Simulation summary

At the DFT (PBEsol) level, Ta5Nb2Co6 (R-3m) shows a formation enthalpy of -0.28 eV/atom. At the DFT-LDA level, a 2D sheet of Pt3PdS8 (R-3m) (layer number N = 1) (remark: doubtful: it includes the strain energy of another functional's geometry) shows a formation enthalpy of -0.43 eV/atom. According to DFT (PBEsol), Zn2SeTe (I-42m) has a formation enthalpy of -0.52 eV/atom. At the SevenNet-l3i5 (machine-learned potential) level, LaY3Ag4O4 (I4mm) shows a formation enthalpy of -1.92 eV/atom. At the PET-OMat-S (machine-learned potential) level, HfTa4Nb5 (P4/mmm) shows a formation enthalpy of 0.03 eV/atom. According to mBEEF, V12IrRh3 (Fm-3) (remark: doubtful: it includes the strain energy of another functional's geometry) has a formation enthalpy of -0.46 eV/atom. According to r²SCAN+D3(BJ), a 2D sheet of CuClI (C2/m) (layer number N = 1) has a formation enthalpy of -0.47 eV/atom. At the rev-vdW-DF2 level, ZrTiPd6 (P63/mmc) (remark: doubtful: it includes the strain energy of another functional's geometry) shows a formation enthalpy of -0.74 eV/atom.